At the r2SCAN level, Cu3Ge4PtY2 (space group P-4m2) (remark: metallic, and in good metals electrons carry most of the heat) shows a K/G of 3.29, a longitudinal sound velocity v_L of 4.44 km/s, a shear wave velocity of 2.07 km/s, an average speed of sound of 2.33 km/s, a θ_D of 268 K and a minimum lattice contribution to the thermal conductivity of 0.72 W/m-K.

At the r2SCAN level, Cl2HK3O6PdS2 (space group Cmc21) shows a per-atom electron population of the occupied K(3p) states of 6.0, a band center ε_3p − E_VBM of occupied K states of -11.76 eV, a per-atom electron population of the occupied Pd(4d) states of 9.0, a band center ε_4d − E_VBM of occupied Pd states of -1.77 eV, a per-atom electron population of the occupied H(1s) states of 0.4 and a band center ε_1s − E_VBM of occupied H states of -9.00 eV.

At the r2SCAN+rVV10 level, Cd2Sn2Sb3P (space group C2) shows a volume per atom of 31.8 Å3/atom.

According to r2SCAN, BaLa2NbN4 (space group Cmcm) has a per-atom electron population of the occupied Nb(4d) states of 3.1, a normalized first moment of the occupied Nb 4d projected density of states about E_F of -4.91 eV, a per-atom electron population of the occupied N(2p) states of 4.1 and a normalized first moment of the occupied N 2p projected density of states about E_F of -3.81 eV.